Simulation summary

| Formula | Symmetry | Case | Method | Substitutional energy [eV] |
|---|---|---|---|---|
| SiS2 (silicon(IV) sulfide) | - | Se_S center in a sheet, 1/24 substitution | PET-MAD-S 1.6+D3(BJ) (machine-learned potential) | 0.54 |
| PtSTe | P-3m1 | Bi_Te center, 1/8 substitution | r²SCAN+D3(BJ)-ATM | 0.18 |